Formula, Symmetry, System, Theory, Result
monoclinic HfO2, -, "chromium replacing hafnium (Cr_{Hf}), charge -2, spin 2, about C1 symmetry, nucleus: O with 2 Hf at 1.99 to 2.07 Å and 1 Cr at 2.00 Å, 2.0 Å from the atom with the most spin", PBEsol on HSE06 geometries, isotropic ¹⁷O hyperfine coupling a 3.10 MHz; axial ¹⁷O hyperfine coupling b (A∥ = a + 2b) 0.50 MHz; net spin on the atom (in its Voronoi cell) 0.033 electrons
alpha-quartz SiO2, P3221, "C on O's site next to P on Si's site, charge +1, spin 1, about C1 symmetry, nucleus: O with 2 Si at 1.61 to 1.62 Å, 2.7 Å from the atom with the most spin", DD-PBE0 on HSE06 geometries, isotropic ¹⁷O hyperfine coupling a -10.7 MHz; axial ¹⁷O hyperfine coupling b (A∥ = a + 2b) -2.15 MHz; quadrupole coupling eQVzz/h of ¹⁷O -5.24 MHz; net spin on the atom (in its Voronoi cell) 0.029 electrons